First-principles data

1. CaNi$_4$Sb$_{12}$ (calcium nickel antimonide) [No. 204]: r²SCAN L* 81, CIELAB red-green coordinate a* 0.00, colour coordinate b* 0.00, C*$_{ab}$ 0.00
2. NaCa$_2$GaCl$_6$ (sodium calcium gallium chloride) [No. 146]: r²SCAN+rVV10 magnitude of the Ga quadrupole coupling constant 5.26 MHz, max. NQR freq. (Ga) 2.63 MHz